Compound  System  Theory  Remark  Result
clean C54 TiSi₂(001) surface  W atom (bonded to 4 N, and to 2 Si of the surface) of intact adsorbed W(NtBu)2(NMe2)2, coverage 0.64 per nm²  PBEsol ΔSCF on r2SCAN+rVV10 geometries  not checked against measurements; the thin slab distorts; the surface is metastable, as it has a lower form; partly dissociated, with a bond stretched by over 18%; a bond of the surface opens; less sure for a transition metal in a compound  core-level W 4f7/2 binding-energy shift (relative to W bonded to 4 N in gaseous W(NtBu)2(NMe2)2, after adding the adsorbate-free surface's work function) -2.07 eV
bare Ir(111)  W atom (in Cl3W; bonded to 3 Cl, and to 4 Ir of the surface) of the adsorbed product of the step WCl4* → WCl3* + Cl* (earlier: WCl5 dissociates at its bond to Cl), coverage 0.98 per nm²  RPBE ΔSCF on r2SCAN+rVV10 geometries  not checked against measurements; the product may have lower forms; less sure for a transition metal in a compound  W 4f7/2 BE shift from W with 6 bonded F neighbors in WF₆ vapor (WF of the adsorbate-free surface added) -7.56 eV
hydroxylated monoclinic HfO₂(1̄11) surface (2.3 terminal OH/nm², 2.3 bridging OH/nm²)  W atom (bonded to 4 N, and to O of the surface) of intact adsorbed W(NtBu)2(NMe2)2, coverage 0.57 per nm²  HSE06 ΔSCF on r2SCAN+rVV10 geometries  not checked against measurements; at best metastable, as a reacted form is lower; less sure for a transition metal in a compound  core-level W 4f7/2 binding-energy shift (relative to W bonded to 4 N in gaseous W(NtBu)2(NMe2)2) 0.33 eV
bare, unpassivated (110) GaAs  W atom (in F5W; bonded to 5 F, and to As of the surface) of the adsorbed product of the step WF6 → WF5* + F*, coverage 0.74 per nm²  HSE06 ΔSCF on r2SCAN+rVV10 geometries  not checked against measurements; the product may have lower forms; less sure, as electrons probably drifted into a level that the hole pulls down; less sure for a transition metal in a compound  W 4f7/2 binding energy shift relative to W bonded to 6 F in gas-phase WF₆ -5.73 eV
W(110) (clean surface)  W atom (in Cl3W; bonded to 3 Cl, and to 4 W of the surface) of the adsorbed product of the step WCl4* → WCl3* + Cl* (earlier: WCl5 dissociates at its bond to Cl), coverage 0.88 per nm²  r2SCAN ΔSCF on r2SCAN+rVV10 geometries  not checked against measurements; the product may have lower forms; less sure for a transition metal in a compound  W 4f7/2 BE shift from W with 6 bonded F neighbors in WF₆ vapor (WF of the adsorbate-free surface added) -9.63 eV; initial-state W 4f7/2 binding energy shift (vs. W bound to 6 F in gaseous WF₆, work function of the adsorbate-free surface added) -5.22 eV; final-state (FS) term of the W 4f7/2 CLS (ref. W bound to 6 F in WF₆ gas, adsorbate-free surface WF added) -4.41 eV
bare Rh(111)  W atom (in F5W; bonded to 5 F, and to Rh of the surface) of the adsorbed product of the step WF6 → WF5* + F*, coverage 1.01 per nm²  RPBE ΔSCF on r2SCAN+rVV10 geometries  not checked against measurements; the product may have lower forms; less sure for a transition metal in a compound  W 4f7/2 BE shift from W with 6 bonded F neighbors in WF₆ vapor (WF of the adsorbate-free surface added) -6.17 eV